Calculated properties

Task: estimate the DFT-r2SCAN result for LaCuZn₃ intermetallic (space group Cmcm).
Answer: unscreened Drude plasma frequency ħω_p 4.10 eV, minimum unscreened plasma energy over polarizations 3.62 eV, lowest plasmon excitation energy 12.31 eV, plasmonic quality factor −ε1/ε2 at 633 nm 0.59, solar absorptivity of the opaque material 31 % and visible light transmittance of a 10 nm film 30 %

Task: estimate the DFT-r2SCAN result for SrCaMg₂Ag₄ intermetallic (space group R3̄m).
Answer: Re εr at 633 nm wavelength -11 and ε2 at 633 nm 5.8

Q: What does DFT-r2SCAN give for Y₂ZnAl₂ intermetallic (space group Immm)?
A: The density of states at the Fermi level is 0.63 per eV per atom.

Q: What does DFT-r2SCAN give for Co₂Ni intermetallic (space group Cmcm)?
A: The density of states at the Fermi level is 0.67 per eV per atom.

Q: What does DFT-r2SCAN give for Pt4Cu3Al2 (space group P-3m1)?
A: The ρλ along the worst axis is 27.4 ×10⁻¹⁶ Ω m².

Q: What does DFT-HSE06 give for AcCuSn (space group P63/mmc)?
A: The theoretical bandgap energy is 0.0 eV.

Q: What does DFT-r2SCAN give for yttrium scandium sulfide (YSc₄S₅) (space group Immm)?
A: The bulk modulus B0 is 104 GPa.

Q: What does r²SCAN+rVV10 give for Y₆Rh₂AsTe₃ (space group C2/m)?
A: The absorption cross section per unit volume of a small sphere in water from 400 to 700 nm is 12 μm²/μm³ and the absorption cross section per unit volume of a small sphere in water from 700 to 1350 nm is 8.8 μm²/μm³.

Task: estimate the DFT-r2SCAN result for Hf2Cr4Si5 (space group Ibam).
Answer: magnitude of the spin contribution to the chromium magnetic moment in the presence of SOC 1.61 Bohr magnetons

Task: estimate the r²SCAN+rVV10 result for lanthanum yttrium antimonide (LaY₂Sb₃) (space group Immm).
Answer: bulk modulus B0 62 GPa

Task: estimate the r²SCAN+rVV10 result for C₁₁H₂₀N₂O₂ (space group Pc).
Answer: ΔEf -0.3 eV/atom

Task: estimate the DFT-r2SCAN result for strontium gold zinc nitride (Sr₂AuZnN) (space group P2₁/m).
Answer: density of states at the Fermi level 0.36 per eV per atom

Q: What does r²SCAN+rVV10 give for antimony-121 Mössbauer spectra of La₄SbP₂Se (space group P2/m)?
A: The Sb Mössbauer isomer shift with respect to InSb is 1.02 mm/s, the e²qQ for Sb is -0.53 mm/s, the electric field gradient (EFG) Vzz at antimony nuclei is 1.21 ×10²¹ V/m² and the Sb-site field-gradient asymmetry parameter is 0.47.

Task: estimate the DFT-HSE06 result for CsTcHCl₆ (space group Cm).
Answer: theoretical direct gap Eg^dir 3.06 eV

Q: What does DFT-r2SCAN give for Ir5In7 (space group I4mm)?
A: The Ir 5d electron count per atom (filled states) is 8.1, the iridium 5d band centre (filled states only, Fermi level at zero) is -2.43 eV, the In 5s electron count per atom (filled states) is 1.1, the indium 5s band centre (filled states only, Fermi level at zero) is -5.77 eV, the In 5p electron count per atom (filled states) is 1.9 and the indium 5p band centre (filled states only, Fermi level at zero) is -3.46 eV.

Q: What does DFT-r2SCAN give for CaNi₂Sn₂ intermetallic (space group I4/mmm)?
A: The absorption cross section per unit volume of a small sphere in water from 400 to 700 nm is 21 μm²/μm³ and the absorption cross section per unit volume of a small sphere in water from 700 to 1350 nm is 11 μm²/μm³.

Task: estimate the DFT-r2SCAN result for La3NiRh (space group C2/m).
Answer: unscreened Drude plasma frequency ħω_p 2.76 eV, minimum unscreened plasma energy over polarizations 2.43 eV, lowest plasmon excitation energy 10.39 eV, plasmonic quality factor −ε1/ε2 at 633 nm 0.12, solar absorptivity of the opaque material 42 % and visible light transmittance of a 10 nm film 26 %

Q: What does DFT-r2SCAN give for Ba4AgO (space group Cmcm)?
A: The unscreened plasma frequency is 1.67 eV, the rms Fermi velocity ⟨v_F²⟩^(1/2) is 2.60 ×10⁵ m/s, the ρ0λ product is 49.4 ×10⁻¹⁶ Ω m², the minimum unscreened plasma frequency is 1.50 eV, the largest principal plasma frequency is 1.91 eV and the figure of merit ρλ along the optimal transport axis is 39.5 ×10⁻¹⁶ Ω m².

Q: What does DFT-r2SCAN give for MgPt7Sn2P2 (space group I4/mmm)?
A: The unscreened plasma frequency is 4.34 eV, the rms Fermi velocity ⟨v_F²⟩^(1/2) is 5.21 ×10⁵ m/s, the ρ0λ product is 16.0 ×10⁻¹⁶ Ω m², the minimum unscreened plasma frequency is 3.25 eV, the largest principal plasma frequency is 4.80 eV and the figure of merit ρλ along the optimal transport axis is 13.6 ×10⁻¹⁶ Ω m².

Q: What does r²SCAN+rVV10 give for C₁₂H₂₆Cl₂N₆O₁₂Pd (space group P1̄)?
A: The ΔEf is -0.2 eV/atom.

Task: estimate the r²SCAN+U+rVV10 result for Rb2KTiBr6 (space group Pmmn).
Answer: Br 4p electron count per atom (filled states) 5.6 and bromine 4p band centre (filled states only, valence band top at zero) -2.34 eV

Task: estimate the DFT-r2SCAN result for FrLiCdTe2 (space group I-4m2).
Answer: r²SCAN energy gap without spin-orbit interaction 1.97 eV

Q: What does r²SCAN+U give for lithium iron oxide (Li₂FeO₂) (space group C2/m)?
A: The theoretical bandgap energy is 2.8 eV.

Q: What does DFT-HSE06 give for GaP3O9 (space group Cc)?
A: The theoretical direct gap Eg^dir is 7.30 eV and the theoretical E_gap with SO coupling is 7.26 eV.

Q: What does DFT-HSE06 give for silver gallium chromium oxide (Ag₂GaCrO₄) (space group P3̄m1)?
A: The magnitude of the largest Cr magnetic moment within atomic spheres is 2.47 Bohr magnetons.

Q: What does r²SCAN+rVV10 give for indium tin antimonide (InSn₂Sb) (space group I4̄2d)?
A: The absorption cross section per unit volume of a small sphere in water from 400 to 700 nm is 10 μm²/μm³ and the absorption cross section per unit volume of a small sphere in water from 700 to 1350 nm is 4.1 μm²/μm³.

Task: estimate the DFT-r2SCAN result for lanthanum zirconium arsenide (LaZrAs₂) (space group R3̄m).
Answer: ε2^inter(0.5 eV) 13, ε2^inter(0.75 eV) 8.2, ε2^inter(1 eV) 8.1, ε2^inter(1.25 eV) 6.2, ε2^inter(1.5 eV) 5.8 and ε2^inter(2 eV) 9.4

Task: estimate the r²SCAN+rVV10 result for TlNpH₂Br₈ (space group P1̄).
Answer: theoretical direct gap Eg^dir 0.98 eV and theoretical E_gap with SO coupling 0.80 eV

Q: What does DFT-r2SCAN give for rubidium potassium silver fluoride (Rb₄KAg₃F₁₂) (space group I4/mmm)?
A: The me* is 1.30 m₀.

Task: estimate the DFT-r2SCAN result for Cu₄In intermetallic (space group Imma).
Answer: Cu 3d electron count per atom (filled states) 9.8, copper 3d band centre (filled states only, Fermi level at zero) -3.13 eV, In 5s electron count per atom (filled states) 1.3, indium 5s band centre (filled states only, Fermi level at zero) -6.38 eV, In 5p electron count per atom (filled states) 2.8 and indium 5p band centre (filled states only, Fermi level at zero) -3.74 eV

Task: estimate the r²SCAN+U result for lithium manganese chloride (Li₂MnCl₆) (space group P2₁/c).
Answer: ⟨V_Bader⟩(Li) 4.0 Å3, ⟨V_Bader⟩(Mn) 8.4 Å3 and ⟨V_Bader⟩(Cl) 29.8 Å3

Q: What does r²SCAN+rVV10 give for C3H16Cd2N2O14S3 (space group P-1)?
A: The density-of-states mass md* for holes is 12 m₀, the effective density of states at the valence band edge at room temperature is 9.8e+20 cm^-3 and the E(VB) − E(VB−1) is 0.00 eV.